## HfIr$_2$Al$_3$ (Pmc2$_1$)
r2SCAN results
C11: 237 GPa
C12: 114 GPa
C13: 115 GPa
C22: 324 GPa
C23: 152 GPa
C33: 333 GPa

## Zr$_2$MnZn (P4/mmm)
r2SCAN results
C11: 130 GPa
C12: 75.8 GPa
C13: 78.4 GPa
C33: 111 GPa
C44: 63.5 GPa
C66: 55.1 GPa

## Ti$_4$V$_2$O$_9$ (Cc)
r²SCAN+U results
C44: 91.0 GPa
C55: 90.1 GPa
C66: 73.4 GPa
C15: -3.4 GPa
C25: 16.9 GPa
C35: 11.4 GPa

## Ni$_5$Al$_3$ (Cmmm)
r2SCAN results
C11: 229 GPa
C12: 169 GPa
C13: 157 GPa
C22: 276 GPa
C23: 124 GPa
C33: 288 GPa

## Sm$_2$SCl$_4$ (C2/c)
r2SCAN results
C11: 71.1 GPa
C12: 35.4 GPa
C13: 42.8 GPa
C22: 75.2 GPa
C23: 46.0 GPa
C33: 92.8 GPa

## Ni(VO)$_2$(PO$_4$)$_2$ (P2$_1$/c)
r²SCAN+U results
C44: 77.9 GPa
C55: 69.3 GPa
C66: 79.1 GPa
C15: 40.4 GPa
C25: 4.7 GPa
C35: 36.0 GPa

## HfZr$_2$Ni$_3$Al$_3$ (Amm2)
r2SCAN results
C44: 85.5 GPa
C55: 107 GPa
C66: 112 GPa

## Ru$_5$GaAl$_4$ (P4/mmm)
r2SCAN results
C11: 345 GPa
C12: 162 GPa
C13: 163 GPa
C33: 345 GPa
C44: 135 GPa
C66: 134 GPa